First-principles data

| crystal | symmetry | case | functional | remark | result |
|---|---|---|---|---|---|
| CdN₆ | C2 | pressurized to 10 GPa | DFT (PBEsol) | - | computed smallest valence-to-conduction band gap at the same k-point 1.468 eV |
| copper scandium oxide | C2/m | - | DFT (PBEsol) | doubtful: two programs disagree under PBEsol | average linear CTE at 300 K 2.120 ppm/K |
| NaAl2S3I | Cm | -1.5% biaxial strain in the (001) plane | DFT (PBEsol) | - | average volume per atom 26 A^3/atom |
| Na2Al2SSe3 | C2 | - | PET-OMAD-S (machine-learned potential) | - | Hill shear modulus 10.33 GPa; polycrystalline Young's modulus (Hill) 27.83 GPa; VRH Poisson's ratio 0.347; longitudinal sound speed in the polycrystalline material 3.782 km/s; polycrystalline transverse sound velocity 1.832 km/s; θ_D from the mean sound velocity 210.0 K |
| lead metatantalate | P4/mmm | - | HSE06 hybrid DFT | - | average volume per atom 14 A^3/atom |
| TiRhAs | F-43m | - | HSE06 hybrid DFT | - | computed smallest valence-to-conduction band gap at the same k-point 2.370 eV |
| Pd₂Ag₂Al | I4/mmm | - | DFT (PBEsol) | - | lowest optical phonon frequency at Γ (imaginary shown as negative) 86.01 cm^-1 |
| Zr₄Ta₄AgAu₃ | I4mm | - | r2SCAN meta-GGA | - | lowest optical phonon frequency at Γ (imaginary shown as negative) 60.44 cm^-1 |
| HfHgSe₂ | P3m1 | - | DFT-LDA | - | computed smallest valence-to-conduction band gap at the same k-point 0.739 eV |
| AuNCO | Cmcm | - | HSE06+D3(BJ) | doubtful | harmonic mean of the directional hole effective masses 0.666 m₀ |
| MgAuIn | F-43m | on the lattice of MgPtIn | DFT (PBEsol) | - | N(E) within ~0.2 eV of E_F 0.372 states/eV per atom; average Fermi velocity 11.19 10⁵ m/s |
| ordered GaP₀.₆Sb₀.₄ | R3m | - | PET-OMAD-S (machine-learned potential) | - | K_0 65 GPa |
| ScZrCu₄Ga₂ | P-6m2 | - | DFT (PBEsol) | - | electron-phonon resistivity at 300 K 23 micro-ohm cm |
| half-Heusler ZrRhBi | - | biaxial ε_∥ = +2%, (001) plane | r2SCAN meta-GGA | without LO-TO splitting | highest-frequency Γ mode without LO–TO splitting 188 cm^-1 |
| NaICl2 | C2/c | - | r2SCAN+D4 | - | Γ-point frequency of the computational cell's topmost phonon branch 265.7 cm^-1 |
| Ti₂Pt₃ | C2/m | - | HSE06 hybrid DFT | - | average volume per atom 15 A^3/atom |
| Ti₂FeCoAl₈ | I4/mmm | - | PET-OMat-S (machine-learned potential) | - | elastic stiffness constant C44 115.8 GPa; VRH Poisson's ratio 0.269; longitudinal sound speed in the polycrystalline material 7.081 km/s; polycrystalline transverse sound velocity 3.982 km/s; θ_D from the mean sound velocity 541.2 K |
| Ti₃Mo₃IrAl | R3 | - | PET-MAD-S 1.6 (machine-learned potential) | - | elastic stiffness constant C44 99.24 GPa; VRH Poisson's ratio 0.294; longitudinal sound speed in the polycrystalline material 5.780 km/s; polycrystalline transverse sound velocity 3.122 km/s; θ_D from the mean sound velocity 416.7 K |
| ZrCr₂Mn | F-43m | - | MACE-MPA-0 (machine-learned potential) | - | K_0 133 GPa |
| K3NaSe4O10 | Pm | - | HSE06 hybrid DFT | - | computed VBM–CBM gap 2.9 eV |
| CoTeI | Pmmn | - | rVV10 | - | lowest optical phonon frequency at Γ (imaginary shown as negative) 51.36 cm^-1 |
| PtCu₂Al | I-4m2 | - | DFT (PBEsol) | - | lowest optical phonon frequency at Γ (imaginary shown as negative) 112.0 cm^-1 |
| ordered Cd₀.₅Zn₀.₅SnSb₀.₅P₁.₅ | P1 | pressurized to 8 GPa | DFT (PBEsol) | - | average volume per atom 23 A^3/atom |
| RbNaHgF₆ | P312 | - | r2SCAN+SOC | - | N(E) within ~0.2 eV of E_F 1.223 states/eV per atom |
| ordered KMg₀.₅Cd₀.₅Sb | P-4m2 | - | r2SCAN meta-GGA | - | average volume per atom 32 A^3/atom |
| Ca₂Mn₄PbGe₃ | Amm2 | using the Ba₂Mn₄PbGe₃ cell parameters | r2SCAN meta-GGA | doubtful: it relaxed to a cell whose proportions differ from the given one's by over 8% | N(E) within ~0.2 eV of E_F 0.359 states/eV per atom; degree of spin polarisation around E_F 4.39 %; largest single-site spin moment (m_max) 4.183 Bohr magnetons |
| ordered Ta₀.₅Nb₀.₅W₀.₅Mo₀.₅ | F-43m | - | HSE06 hybrid DFT | - | N(E) within ~0.2 eV of E_F 0.620 states/eV per atom; average Fermi velocity 7.698 10⁵ m/s |
| LaPtN | P4₂/mmc | - | r2SCAN meta-GGA | - | average volume per atom 18 A^3/atom |
| In3AlP2As2 | Amm2 | +1.5% uniaxial strain along [001], other dimensions held | DFT (PBEsol) | without LO-TO splitting | highest-frequency Γ mode without LO–TO splitting 355 cm^-1 |
| TiGe₃C₄ | R3m | - | HSE06 hybrid DFT | - | computed smallest valence-to-conduction band gap at the same k-point 2.547 eV |
| SrCd₃C₄N₈ | R-3m | - | DFT (PBEsol) | - | low-frequency dielectric constant 12 |
| SrSn₂Se₃ | P-3m1 | - | PET-OMAD-S (machine-learned potential) | - | average volume per atom 28 A^3/atom |